formula & symmetry & theory & D(E) averaged from about 0.4 eV below to about 0.4 eV above E$_F$ [states/eV per atom] \\
\hline
In$_3$NAs$_2$ & P3m1 & SCAN+rVV10 & 0.110 \\